Formula; System; Method; Remark; Mixing energy relative to isostructural As₄P₃I₃ and Sb₄P₃I₃ sheets [meV per atom]
Sb2As2P3I3; sheet; DFT-PBEsol; doubtful: it includes the strain energy of another functional's geometry; -7.612